Calculated properties

## MnNa5I8 [No. 65]
r²SCAN with spin–orbit coupling results
MAE/V: 1.02 MJ/m³
magnetocrystalline anisotropy (MCA): 3.2 meV per magnetic atom
total spin magnetisation (μ₀M_spin): 0.09 T

## G-phase Co16Nb6Si7
r²SCAN results
nearest-neighbour Co–Si distance: 2.28 Å
nearest-neighbour Nb–Co distance: 2.72 Å

## In5AuCa [No. 123]
r²SCAN results
calculated SOC-corrected band gap: 0.00 eV

## Au2CoLa6 [No. 14]
r²SCAN results
product of resistivity and electron mean free path along the least favourable axis: 40.4 ×10⁻¹⁶ Ω m²

## Zn3RuCa [No. 63]
r²SCAN results
bare Drude plasma energy: 3.83 eV
lowest principal unscreened plasma frequency: 3.69 eV
lowest bulk plasmon energy: 12.77 eV
negative of the ratio of the real to the imaginary part of the permittivity at 633 nm: 0.24
percentage of solar radiation absorbed by an opaque slab: 38 %
T_vis of a 10 nm film: 23 %

## Ta3Te4 [C2/m]
r²SCAN results
average Bader volume of Ta: 16.7 Å³
average Bader volume of Te: 29.7 Å³

## Ga2RbI8 [No. 12]
r²SCAN+rVV10 results
Ga quadrupolar coupling constant CQ (absolute value): 16.9 MHz
highest ν_NQR(Ga): 8.50 MHz

## Ir2NbTiSr [No. 119]
r²SCAN results
interband ε2 at 3 eV: 12
interband ε2 at 5 eV: 15